[PBE+D3(BJ)] (11-20) α-lithium metaaluminate surface (R-3m), 11.2 Å film (remark: doubtful: it includes the strain energy of another functional's geometry): surface energy = 2.8 J m-2
[PBE] (110) B2 CoBe surface, 9.2 Å film: surface energy = 2.7 J m-2
[PBEsol] (111) L12 LiAu3 surface, 11.5 Å film: surface energy = 1.0 J m-2
[PBE] Ca2PtZn (Amm2), (010) surface, 8.4 Å film: surface energy = 0.7 J m-2
[PET-MAD-S 1.6 (machine-learned potential)] (010) TiHf2N3 surface (Immm), 8.9 Å film: surface energy = 1.4 J m-2
[PBE] (110) B2 AgSc surface, 14.4 Å film (remark: doubtful: it includes the strain energy of another functional's geometry): surface energy = 1.1 J m-2
[PET-OMat-S (machine-learned potential)] NbP (I41md), (110) surface, 12.9 Å film: surface energy = 2.1 J m-2
[r2SCAN+D3(BJ)] beta-LiAl (Fd-3m), (110) surface, 20.2 Å film: surface energy = 1.0 J m-2